With optB86b-vdW, we obtain for TlSbF8 [P-1] a net spin moment of 0.00 μB per atom.